HSE06 on r2SCAN geometries predicts that a Ga atom (bonded to 4 O at 1.81 to 1.88 Å) (the lower in coupling of 2 such) in a-InGaZnO₄ model prepared by cooling at 3 K/ps (defect-free, quenched sample 5) (remark: such values missed their lab check; a learned potential made the glass) has a quadrupole coupling C_Q of ⁷¹Ga of -18.1 MHz.